DFT results

zinc oxide ZnO, complex of a Cu atom occupying a Zn lattice site and an Al atom occupying a Zn lattice site, charge +1, Cs symmetry, local vibrational mode: the 2nd highest of 7 by RPBE at r2SCAN's lattice (remark: its lab check passed, but had no case like this) → harmonic wavenumber 692 cm-1
amorphous SiO2 slab bearing 4.1 OH per square nanometer of surface, band of the bend of OH bonded to Si (mixed with the antisymmetric Si-O stretch of OH bonded to Si; the 3rd highest in wavenumber of 3 such; one mode per cell) at the reacting site after the step (O)2Hf(NEtMe)2* + H2O → (O)2Hf(NEtMe)(OH)* + HNEtMe (earlier: Hf(NEtMe)4 binds at O-H and loses NEtMe as HNEtMe, then the grafted group loses NEtMe as HNEtMe to another O-H), 1.5 nm² cell by PBEsol (remark: such values missed their lab check in r2SCAN+rVV10; one small patch, and a learned potential made the glass; the product may have lower forms) → harmonic wavenumber 832 cm-1
(110)-oriented silicon with hydrogen surface termination outside the reaction site, band of the Si-H stretch of SiH bonded to three Si (3 modes per cell) beside the reacting site before the step SiHCl3(g) → SiHCl2* + Cl* (at two bonded surface atoms (bare Si and bare Si)), 1.3 nm² cell by r2SCAN+rVV10 → intensity-weighted mean harmonic frequency 2149 cm-1, anharmonic vibrational frequency in the Morse approximation 2070 cm-1, harmonic frequency ω of the deuterated analog (D for H) 1546 cm-1
zincblende BAs, complex of H in an interstitial position and a C atom occupying an As lattice site, charge 0, C3v symmetry, local vibrational mode: the 8th highest of 9, 2-fold degenerate, in a phonon gap by r2SCAN (remark: its lab check passed, but had no case like this) → harmonic wavenumber 425 cm-1, wavenumber ν̃ in the harmonic approximation for ²H on the defect's H site 413 cm-1, harmonic vibrational wavenumber after ¹²C → ¹³C isotopic substitution of the defect's C 419 cm-1
ferroelectric orthorhombic HfO2, complex of H in an interstitial position and a Ta atom occupying a Hf lattice site, charge 0, C1 symmetry, local vibrational mode: the highest of 3, mainly a stretch of Ta-H by HSE06 at r2SCAN's lattice → harmonic wavenumber 1839 cm-1
bixbyite Y2O3, complex of H in an interstitial position and a Ge atom occupying an Y lattice site, charge +2, C1 symmetry, local vibrational mode: the 3rd highest of 3 found about its light atoms, a bend or wag of H across its bond to O by r2SCAN → harmonic wavenumber 893 cm-1, wavenumber ν̃ in the harmonic approximation for ²H on the defect's H site 657 cm-1, harmonic LVM frequency with one ¹⁶O located 0.99 Å from the defect H replaced by ¹⁸O 891 cm-1
(0001)-oriented β-Si3N4 with 6.0 NH2 and 6.0 NH surface species per nm², band of the Si-N stretch of NH2 bonded to Si (mixed with the motion of the slab's own bonds; 5 modes per cell) at the reacting site before the step N-H* + Hf(NEtMe)4 → N-Hf(NEtMe)3* + HNEtMe, 1.5 nm² cell by r2SCAN+rVV10 (remark: such values missed their lab check in r2SCAN+rVV10) → intensity-weighted mean harmonic frequency 834 cm-1, harmonic frequency ω of the deuterated analog (D for H) 791 cm-1
clean Ir(111), band of the symmetric C-H stretch of CH3 bonded to C (the lower in wavenumber of 2 such; one mode per cell) at the reacting site after the step ZnEt2 → ZnEt* + Et*, 1.0 nm² cell by r2SCAN+rVV10 (remark: such values missed their lab check in r2SCAN+rVV10; noisy force constants; the product may have lower forms) → harmonic wavenumber 2946 cm-1, anharmonic vibrational frequency in the Morse approximation 2814 cm-1, harmonic frequency ω of the deuterated analog (D for H) 2117 cm-1